DFT results

Nb2Ti3V4 (No. 164) by r2SCAN+SOC => calculated VBM–CBM gap 0.0 eV
K2Au2TiTe4 (No. 21) by hybrid DFT (HSE06) => mean atomic volume 31 Å³ per atom
Mo5Re (No. 12) by DFT (r2SCAN) => near-Fermi-level density of states (DOS, window half-width ≈ 0.2 eV) 0.720 states/eV per atom
V2Pd (Cmcm) by BEEF-vdW => near-Fermi-level density of states (DOS, window half-width ≈ 0.4 eV) 1.158 states/eV per atom, ΔE relative to the Fmmm configuration 41.42 meV atom⁻¹